Simulation summary

According to CCSD(T)//ωB97X-D3(BJ), the F⁻ + CH$_{2}$C⁺ ion-pair channel of gas-phase CH$_{2}$=CF under electron impact (parent molecule: 1-fluorovinyl radical) (remark: not checked against measurements) has a thermochemical threshold at 0 K of 11.81 eV.
According to HSE06, GaPdSc [Pnma] (at the r2SCAN equilibrium geometry, lattice constants ordered b < a < c) has a G/A (ballistic) across (001) of 0.416 ×10¹⁵ S/m², a G/A (ballistic) across (100) of 0.645 ×10¹⁵ S/m², a G/A (ballistic) across (010) of 0.516 ×10¹⁵ S/m², a G/A (ballistic) across (110) of 0.610 ×10¹⁵ S/m², a G/A (ballistic) across (101) of 0.606 ×10¹⁵ S/m² and a G/A (ballistic) across (011) of 0.495 ×10¹⁵ S/m².
According to ωB97M-V//r2SCAN+rVV10, HfF$_{4}$ bound to hydroxylated monoclinic ZrO$_{2}$($\bar{1}$11), areal density of bridging OH 4.5/nm² (non-dissociative adsorption, θ = 0.75 nm⁻²) (remark: not checked against measurements; a bond of the surface opens) has an electronic adsorption energy ΔE$_{ads}$, exothermic negative of -3.87 eV.
At the r2SCAN+rVV10 level, HNMe2 adsorbed on amorphous InGaZnO4 with 6.9 OH per nm² (non-dissociative adsorption, θ = 0.86 nm⁻²) (remark: one small patch, and a learned potential made the glass; the surface is metastable, as it has a lower form) shows a shortest N_ads–Ga_surf bond distance of 2.18 angstrom, a shortest H-bond distance r(H···O), adsorbate N-H donor of 1.97 angstrom, a largest change in carbon-nitrogen bond length on adsorption of 0.020 angstrom and a largest change in nitrogen-hydrogen bond length on adsorption of 0.013 angstrom.
According to RPBE//r2SCAN+rVV10, the etch step (*Ge)(*Si)(*SiCl)GeCl + HCl(g) → (*Ge)(*SiCl)GeCl2 + *SiH (HCl breaking the Ge-Si back bond) on Cl-covered Si$_{0.5}$Ge$_{0.5}$(100) surface (2×1, 1 Cl on each dimer atom) (at the Ge that starts bonded to Cl at 2.16, Si at 2.41, Si at 2.47 and Ge at 2.44 Å, whose 2.41 Å bond breaks, 1.22 nm² cell) (remark: r2SCAN+rVV10 missed its lab check on barriers; a higher saddle may lie on the way; a lower path may exist; one random arrangement of the alloy; other bonds change too; the product probably lies well above its usual form) has an energy barrier for the reverse reaction of 0.76 eV.
At the r2SCAN+rVV10 level, 6.25 cat.% Sr-doped monoclinic (P21/c) HfO$_{2}$ with charge-compensating vacancies on 3.12% of the oxygen sites and the dopants filling consecutive cation planes perpendicular to the c axis of the polar phase (Hf$_{30}$Sr$_{2}$O$_{62}$ supercell, cell shape and volume relaxed to zero stress) shows an effective coordination of Sr atoms of 4.8, a mean Sr bond length of 2.360 angstrom, an effective coordination of Hf atoms of 6.7, a mean Hf bond length of 2.126 angstrom, an effective coordination of O atoms of 3.4 and a mean O bond length of 2.132 angstrom.
At the CCSD(T)//ωB97X-D3(BJ) level, the gas-phase ion-pair dissociation e⁻ + ScHCl$_{2}$ → ScHCl⁺ + Cl⁻ + e⁻ (remark: not checked against measurements) shows a thermochemical threshold at 0 K of 8.74 eV.
At the binary-encounter-Bethe (BEB) theory on Hartree-Fock orbitals with an ωB97M-V threshold level, gaseous GaMe(SMe) (name: (methanethiolato)(methyl)gallium) (remark: not checked against measurements) shows a maximum total electron-impact ionization cross section of 13.0 Å² and a position of the maximum in the electron ionisation cross-section of 66 eV.